DFT results

Compound & Symmetry & Method & Result \\
\hline
Y$_{2}$FeCoO$_{6}$ & #14 & PBE+U & mean atomic volume 11.0 A^3/atom \\
ZnGaAlSe$_{4}$ & #82 & LDA & wavenumber of the lowest-lying optical phonon at the Brillouin zone centre (negative if imaginary) 82.04 1/cm \\
ordered YGa$_{0.5}$Al$_{0.5}$As$_{2}$ & #8 & PBEsol & m$_{e}$* 0.09 m₀ \\
AlBNP & #156 & r²SCAN+rVV10 & formation energy from the elements -0.40 eV atom⁻¹ \\